Computed values

Formula	Space group	Method	Atomic volume [Å³ per atom]
La₃AuN	Pnma, No. 62	r2SCAN	25.7
Ga₈Ta₇VF₄₈	P1, No. 1	r2SCAN	16.7
Fe₁₂GaSi₃	R3̄m, No. 166	r2SCAN	11.4
Hf₂AgN	Cmcm, No. 63	HSE06	15.8